{"formula": "HRbS", "sg": "Cmcm", "xc": "HSE06", "calculated band-gap energy [eV]": 4.15}
{"formula": "AlCu2Pt", "sg": "C2/m", "xc": "r²SCAN+D3(BJ)-ATM", "calculated band-gap energy [eV]": 0.00}
{"formula": "Hf5Te4", "sg": "I4/m", "case": "(110) face, film thickness 15.0 Å", "xc": "HSE03", "calculated band-gap energy [eV]": 0.00}
{"formula": "As2Sr3", "sg": "Immm", "case": "(100) face, film thickness 11.4 Å", "xc": "HISS", "calculated band-gap energy [eV]": 0.00}
{"formula": "Fe4NiPt3", "sg": "P4/mmm", "case": "(110) face, film thickness 5.6 Å", "xc": "PBEsol", "calculated band-gap energy [eV]": 0.00}
{"formula": "GeSi4", "sg": "I41/amd", "case": "(001) surface, 13.7 Å film, hydrogen-capped", "xc": "HSE06", "calculated band-gap energy [eV]": 1.52, "observed": "Si0.8Ge0.2 (alloy, amorphous): optical gap 1.62 eV (film, hydrogenated (a-Si1-xGex:H), glow discharge)"}
{"formula": "S2SnTe2Zr", "sg": "Pm", "case": "two-dimensional (2D) nanosheet, 3-layer", "xc": "HSE06+D3(BJ)", "calculated band-gap energy [eV]": 0.00}
{"formula": "Ga2Sr2Zn", "sg": "C2/m", "case": "(010) face, film thickness 4.7 Å", "xc": "HSE06", "calculated band-gap energy [eV]": 0.00}